Calculated properties

Al3AuCa3Ge2 (P-62m) | GGA-PBEsol (remark: doubtful) | 300 K lattice-scattering resistivity in the basal plane 40.11 μΩ·cm | ρc (phonon-limited, 300 K) 42.35 μΩ·cm | dimensionless electron–phonon coupling λel-ph 0.152 | electron mean free path at room temperature 16.37 nm
Cd3HgSe3Te (P3m1) | r2SCAN+rVV10 | volume per atom 30.0 Å³ per atom
AlGaNP (P3m1) | LDA | theoretical band gap 0.00 eV
WV2SiC4 (P3m1) | rSCAN | near-Fermi-level density of states (DOS, window half-width ≈ 0.2 eV) 0.544 states/eV per atom
Al2PSb (R3m), +2.25% uniaxial strain along [0001] | LDA (VWN) | theoretical band gap 0.31 eV
AsClSe (P3m1), at 2 GPa | HSE06+D3 | volume per atom 22.6 Å³ per atom
BiI6In2Na (R3) | TPSS | theoretical band gap 2.06 eV
NbPdZn2 (P4/mmm) | HSE | elastic Debye temperature θD 317.0 K
3R-tungsten(IV) sulfide (R3m), +4.5% shear strain between [1-100] and [11-20] | r2SCAN+D3(BJ) | energy relative to the unstrained structure 11.24 meV atom⁻¹ | stress in shear 4.445 GPa
AlAuLiSc (F-43m) | PET-MAD-S 1.6 (machine-learned potential) | volume per atom 16.6 Å³ per atom
In3AlP2As2 (C2) | SevenNet-0 (machine-learned potential) (remark: without LO-TO splitting) | maximum zone-center phonon frequency (no LO-TO splitting) 370 1/cm
Hf2SnS4Te2 (Cm) | vdW-DF-C09 | near-Fermi-level density of states (DOS, window half-width ≈ 0.4 eV) 0.233 states/eV per atom
Ba2SrGa2O6 (C2/m) | r²SCAN | volume per atom 17.4 Å³ per atom
CaISeTl (R3m) | r²SCAN | theoretical minimum vertical band gap 2.938 eV
Ba2MgInAu4Zn4 (C2/m) | MACE-MPA-0 (machine-learned potential) | transverse wave speed cT in a polycrystalline solid 1.509 km s⁻¹ | elastic Debye temperature θD 176.1 K
AlGaIn2S4 (C2) | GGA-PBEsol | formation enthalpy -0.63 eV atom⁻¹